Computed values

Crystal & Symmetry & Theory & Frequency of the lowest Γ-point optical mode (negative values denote imaginary frequencies) [1/cm] \\
\hline
Pb$_{3}$ZnSe$_{2}$Te$_{2}$ & R-3m & GFN1-xTB (tight binding) & -29.29 \\